Simulation summary

GGA-PBEsol predicts that the band of the bend of SiH bonded to Ge (mixed with the bend of SiH bonded to three Si; one mode per cell) at the reacting site after the step SiH3* → SiH* + H2(g) (at two bonded surface atoms (Ge-SiH3 and Ge-H)) on H-terminated Si(110) (apart from the reaction site) (1.3 nm² surface cell) (remark: the product may have lower forms) has a harmonic wavenumber of 573 cm-1. rev-vdW-DF2 predicts that the band of the antisymmetric C-H stretch of CH3 bonded to Si (11 modes per cell) on amorphous SiO2 with 4.1 Si-CH3 per nm² (1.5 nm² surface cell) (remark: such values missed their lab check in r2SCAN+rVV10; one small patch, and a learned potential made the glass) has a harmonic wavenumber (intensity-weighted mean) of 3049 cm-1.